DFT results

AlAuIn₂Sb₄ (P4̄m2) / revTPSS (remark: doubtful: it includes the strain energy of another functional's geometry) / ΔH_f: 0.08 eV/atom